First-principles data

amorphous SiO2 between TiN(001) electrodes with 1.7 more O per nm², Al on N's site (2.0 Å into the amorphous SiO2 from the electrode's outer plane; nearest its centre are Al at 0.0 Å, O at 1.8 Å and O at 1.8 Å) in a stack by PBEsol on r2SCAN geometries (remark: atoms' shifts narrowly missed their lab check; one small model of the interface; atoms move off their sites) => initial-state O 1s binding energy shift due to the defect, for a single atom 3.6 Å from the defect centre 0.28 eV, initial-state N 1s binding energy shift due to the defect, for a single atom 3.8 Å from the defect centre -0.03 eV, initial-state O 1s binding energy shift due to the defect, for a single atom 3.8 Å from the defect centre 0.32 eV, initial-state Si 2p binding energy shift due to the defect, for a single atom 4.0 Å from the defect centre 0.17 eV
vanadium mononitride (VN) (Fm3̄m), in shear on (001) along [110], other stresses relaxed by DFT (PBEsol) (remark: in r2SCAN the structure is unstable, or nearly so, even before it's strained) => shear stress (true) at 40.2% applied shear strain 34.2 GPa, shear stress (true) at 42% applied shear strain 32.9 GPa
diamond (carbon), (N_C–N_C) defect complex, charge +1, spin 1/2, about D3d symmetry by r2SCAN on HSE06 geometries => total spin-up minus spin-down population of the C atoms 0.16 electrons, total spin-up minus spin-down population of the N atoms 0.84 electrons
BiSbTe₃ (P2/m), point defect Sn_Bi, an ordered alloy by DD-RSH-CAM + a hydrogenic model with r2SCAN's band mass (remark: an unsure finite-size correction; spin-orbit coupling matters here, and is left out; this method missed its lab check) => (0/-1) defect level above the top of the valence band 0.00 eV, (0/-1) defect level below the bottom of the conduction band 0.47 eV